Computed values

Formula; Symmetry; Case; Theory; Remark; Result
HfZrO4; Pc; Y_Hf-W_Hf, atomically ordered alloy, global-minimum geometry for each charge state q; DD-r2SCAN; "its two charges lie on unlike sites or axes; not checked against measurements"; "(0/1-) charge transition level above the VBM 3.95 eV; pressure derivative of the (0/-1) level position above the valence-band maximum 15 meV/GPa; d(EC − ET)/dp, 0/-1 level -2 meV/GPa"
beta-Ga2O3; C2/m; Sn_Ga-Mg_Ga, charge 0, on the Ga site with 6 O at 1.94 to 2.07 Å, atom: O with 1 Ga at 1.82 Å, 1 Sn at 1.99 Å and 1 Mg at 2.04 Å, 2.0 Å from the defect; PBEsol ΔSCF on r2SCAN geometries; such values missed their lab check; "O 1s core-level shift relative to the same site in the perfect crystal -0.09 eV; O 1s XPS chemical shift vs. the mean of all oxygen sites in the defect-free crystal -0.31 eV"
amorphous indium gallium zinc oxide with an atomic ratio of In:Ga:Zn = 2:1:2; -; "O atom (bonded to 2 In and 2 Zn; to 2 In and 1 Zn without the defect; 3.36 Å from the defect) at interstitial H (charge -1; as a hydroxyl; nearest metals In at 2.7 Å, Zn at 2.7 Å, Zn at 2.7 Å, Ga at 2.9 Å and Zn at 3.0 Å)"; r²SCAN; "not checked against measurements; a learned potential made the glass; metals trap two of the electrons, and in HSE06 such forms are almost never as stable as charge +1; includes a lasting rearrangement of the glass; without the cell's charged background, about 0.2 eV higher per unit of positive charge; with the core hole its sign may differ"; "O 1s BE shift (initial state only) vs. mean O BE of the defect-free film -0.22 eV; initial-state ΔBE(O 1s) vs. the same atom without the defect 0.02 eV"
bare Ir(111); -; "C atom (bonded to O and Co, and to Ir of the surface; one of 4 alike) of intact adsorbed dicobalt hexacarbonyl tert-butylacetylene, coverage 0.63 per nm²"; r2SCAN+rVV10; "partly dissociated, with a bond stretched by over 18%; at best metastable, as a reacted form is lower"; "length of the C–O bond 1.18 Å; length of the C–Co bond 1.91 Å; interatomic distance of the C-Ir bond (adsorbate to substrate) 1.98 Å; z coordinate relative to the highest non-hydrogen atom of the slab without adsorbate 2.0 Å"